Cr3AlB4 in Pmmm | DFT-PBE | mass per unit volume: 5.39 g/cm3 | ΔE vs. competing phases: 3 meV per atom | E_coh per atom: 5.55 eV atom⁻¹ | DOS at EF: 0.52 per eV per atom
Ca2IrSi2 in Immm | DFT-r2SCAN | mass per unit volume: 5.53 g/cm3 | E_coh per atom: 4.91 eV atom⁻¹ | DOS at EF: 0.456 per eV per atom
Sn2SbSe2I3 in Cmc21 | r2SCAN+rVV10 | mass per unit volume: 5.42 g/cm3 | ΔE vs. competing phases: 65 meV per atom | E_coh per atom: 2.82 eV atom⁻¹
LiFeZnP2 in P-4m2 | DFT-r2SCAN | mass per unit volume: 3.81 g/cm3 | E_coh per atom: 3.24 eV atom⁻¹